Calculated properties

Crystal & Symmetry & Method & Remark & me* [m0] \\
\hline
Ga2AlP2As & I-4m2, No. 119 & SCAN & doubtful & 0.36 \\
MgCdSn2O6 & Pm & DFT (LDA) & - & 0.24 \\
Mg2Zn2STeSe2 & Pmm2, No. 25 & DFT (r2SCAN) & - & 0.18 \\
HfTi2O6 & Cm & DFT (r2SCAN) & doubtful & 1.78 \\
SrMgC4 & Cmmm & DFT (LDA) & - & 0.50 \\
MgHg3Se2Te2 & Cmm2, No. 35 & mBJ & - & 0.09 \\
Cu2CrS4 & P-42m, No. 111 & r²SCAN+rVV10 & - & 2.17 \\
Na2AuPO4 & I-42m, No. 121 & DFT (r2SCAN) & - & 0.46 \\
LiAgIn2Se2S2 & C2, No. 5 & HLE17 & - & 0.27 \\
Fr2PI4Br & I4mm, No. 107 & DFT (r2SCAN) & - & 0.61 \\
ScInSb2S6 & R3m, No. 160 & optB88-vdW & - & 0.67 \\
Ga2SeTe2 & Imm2, No. 44 & HLE17 & - & 0.20 \\
KLiNb2O6 & R3m, No. 160 & DFT (r2SCAN) & - & 0.88 \\
BeMg4SSe4 & R3m, No. 160 & DFT (r2SCAN) & - & 0.23 \\
Sc2GeSb2Te7 & P-3m1, No. 164 & SCAN+rVV10 & - & 0.68 \\
BaCu2TiS3Se & P1, No. 1 & AK13 & doubtful & 1.54 \\